Computed values

Task: estimate the DFT (r2SCAN) result for a (1 0 0) slab of BaFeP [P4/nmm] (11.4-Å-thick slab).
Answer: surface energy per unit area 1.03 J/m²

Task: estimate the BEEF-vdW result for the (11-20) surface of Al4P2AsSb [P3m1] (10.0 Å film) (remark: doubtful: it includes the strain energy of another functional's geometry).
Answer: surface energy per unit area 0.62 J/m²

Q: What does PET-OMat-S (machine-learned potential) give for a (1 1 0) slab of Ir₄Ni₅ [I4/mmm] (5.5-Å-thick slab)?
A: The surface energy per unit area is 2.52 J/m².

Q: What does DFT (r2SCAN) give for a (1 1 0) slab of MgFeRhPt [F-43m] (4.3-Å-thick slab)?
A: The surface energy per unit area is 1.61 J/m².

Task: estimate the DFT (PBEsol) result for a (1 1 0) slab of BaYAgSe₃ [Cmcm] (12.1-Å-thick slab).
Answer: surface energy per unit area 0.63 J/m²

Task: estimate the PET-OMat-S (machine-learned potential) result for the (11-20) surface of MgCo4Ga3 [R-3m] (8.1 Å film).
Answer: surface energy per unit area 1.53 J/m²

Task: estimate the DFT (PBEsol) result for a (1 0 0) slab of K₂CdSnS₄ [I-42m] (15.4-Å-thick slab).
Answer: surface energy per unit area 0.23 J/m²

Q: What does WC give for a (10-10) slab of LiOsF₆ [R-3] (4.6-Å-thick slab) (remark: doubtful: it includes the strain energy of another functional's geometry)?
A: The surface energy per unit area is 0.13 J/m².